Computed values

compound	method	remark	result
glassy Co77B5P18	r²SCAN	a learned potential made the glass	mass density 8.066 g/cm^3; ⟨CN⟩ 11.9; avg. bond length 2.454 angstrom; energy of formation from the elements -0.0898 eV atom⁻¹
Ga24Sb25Te51 glass	r2SCAN+rVV10	a learned potential made the glass	mass density 5.613 g/cm^3; E-modulus 27.4 GPa; ⟨CN⟩ 3.05; avg. bond length 2.756 angstrom; energy of formation from the elements -0.149 eV atom⁻¹
63.5SiO2·36.5MgO glass	a learned potential	-	mass density 2.481 g/cm^3; atomic number density 74.46 atoms/nm³; average coordination number of the cations 4.241
amorphous Hf35Ta35Al30 oxide	r2SCAN+rVV10	a learned potential made the glass	mass density 7.420 g/cm^3; E-modulus 135 GPa; average coordination number of the cations 5.70; avg. bond length 1.995 angstrom; energy of formation from the elements -3.31 eV atom⁻¹
58ZnO·31.1SnO2·3.6In2O3·7.3SiO2 glass	r2SCAN+rVV10	a learned potential made the glass	mass density 5.877 g/cm^3; E-modulus 107 GPa; average coordination number of the cations 4.88; avg. bond length 2.018 angstrom; energy of formation from the elements -1.77 eV atom⁻¹
glassy Cu57Ta37Zr6	r²SCAN	a learned potential made the glass	mass density 12.11 g/cm^3; ⟨CN⟩ 12.3; avg. bond length 2.758 angstrom; energy of formation from the elements 0.124 eV atom⁻¹
amorphous Al43Ti36Hf21 oxide	r2SCAN+rVV10	a learned potential made the glass	mass density 5.145 g/cm^3; E-modulus 153 GPa; average coordination number of the cations 5.50; avg. bond length 1.943 angstrom; energy of formation from the elements -3.37 eV atom⁻¹
92.5SiO2·7.5P2O5 glass	r2SCAN+rVV10	a learned potential made the glass	mass density 2.208 g/cm^3; E-modulus 60.3 GPa; average coordination number of the cations 4.03; avg. bond length 1.611 angstrom; energy of formation from the elements -2.85 eV atom⁻¹
Si0.78B0.22O0.887N0.669 glass	r2SCAN+rVV10	a learned potential made the glass	mass density 2.555 g/cm^3; E-modulus 134 GPa; average coordination number of the cations 3.77; avg. bond length 1.638 angstrom; energy of formation from the elements -1.98 eV atom⁻¹
In17Si19Se64 glass	r2SCAN+rVV10	a learned potential made the glass	mass density 4.220 g/cm^3; E-modulus 19.2 GPa; ⟨CN⟩ 2.97; avg. bond length 2.472 angstrom; energy of formation from the elements -0.465 eV atom⁻¹
39.8Al2O3·42.1GeO2·10.5Na2O·7.5TiO2 glass	r2SCAN+rVV10	a learned potential made the glass	mass density 3.470 g/cm^3; E-modulus 96.0 GPa; average coordination number of the cations 4.66; avg. bond length 1.919 angstrom; energy of formation from the elements -2.65 eV atom⁻¹
Ni50W26Si6N18 glass	r²SCAN	a learned potential made the glass	mass density 11.59 g/cm^3; ⟨CN⟩ 10.3; avg. bond length 2.508 angstrom; energy of formation from the elements -0.0144 eV atom⁻¹
Hf0.71Al0.29O1.067N0.525 glass	r2SCAN+rVV10	a learned potential made the glass	mass density 8.414 g/cm^3; E-modulus 165 GPa; average coordination number of the cations 5.60; avg. bond length 2.063 angstrom; energy of formation from the elements -2.88 eV atom⁻¹
56.7Al2O3·33.3SiO2·10Sc2O3 glass	a learned potential	-	mass density 2.877 g/cm^3; atomic number density 81.97 atoms/nm³; average coordination number of the cations 4.507
Si0.86Zr0.14O0.348N1.101 glass	r2SCAN+rVV10	a learned potential made the glass	mass density 3.349 g/cm^3; E-modulus 194 GPa; average coordination number of the cations 4.27; avg. bond length 1.811 angstrom; energy of formation from the elements -1.57 eV atom⁻¹
amorphous Ge25Se39Te36	r2SCAN+rVV10	a learned potential made the glass	mass density 4.828 g/cm^3; E-modulus 18.2 GPa; ⟨CN⟩ 2.52; avg. bond length 2.514 angstrom; energy of formation from the elements -0.0772 eV atom⁻¹
71SiO2·25.8La2O3·3.2B2O3 glass	r2SCAN+rVV10	a learned potential made the glass	mass density 4.232 g/cm^3; E-modulus 71.9 GPa; average coordination number of the cations 5.28; avg. bond length 2.113 angstrom; energy of formation from the elements -3.31 eV atom⁻¹
amorphous Si35Sr24Ti22Al19 oxide	r2SCAN+rVV10	a learned potential made the glass	mass density 3.307 g/cm^3; E-modulus 71.0 GPa; average coordination number of the cations 5.04; avg. bond length 2.050 angstrom; energy of formation from the elements -3.21 eV atom⁻¹
Si0.58Al0.28Zr0.14O1.671N0.126 glass	r2SCAN+rVV10	a learned potential made the glass	mass density 2.906 g/cm^3; E-modulus 86.3 GPa; average coordination number of the cations 4.31; avg. bond length 1.770 angstrom; energy of formation from the elements -2.93 eV atom⁻¹
Si0.73Al0.27O1.624N0.161 glass	r2SCAN+rVV10	a learned potential made the glass	mass density 2.401 g/cm^3; E-modulus 85.9 GPa; average coordination number of the cations 4.02; avg. bond length 1.673 angstrom; energy of formation from the elements -2.79 eV atom⁻¹
amorphous Si21Sb20Te37Se22	r2SCAN+rVV10	a learned potential made the glass	mass density 4.595 g/cm^3; E-modulus 17.5 GPa; ⟨CN⟩ 2.64; avg. bond length 2.579 angstrom; energy of formation from the elements -0.108 eV atom⁻¹
B0.51Si0.27Al0.22O0.922N0.475 glass	r2SCAN+rVV10	a learned potential made the glass	mass density 2.488 g/cm^3; E-modulus 109 GPa; average coordination number of the cations 3.58; avg. bond length 1.601 angstrom; energy of formation from the elements -2.14 eV atom⁻¹
67.7SnO2·26.5ZrO2·5.8Ga2O3 glass	r2SCAN+rVV10	a learned potential made the glass	mass density 6.099 g/cm^3; E-modulus 125 GPa; average coordination number of the cations 5.91; avg. bond length 2.072 angstrom; energy of formation from the elements -2.22 eV atom⁻¹
amorphous Ga28Ge22Se35Te15	r2SCAN+rVV10	a learned potential made the glass	mass density 5.007 g/cm^3; E-modulus 37.9 GPa; ⟨CN⟩ 3.27; avg. bond length 2.532 angstrom; energy of formation from the elements -0.306 eV atom⁻¹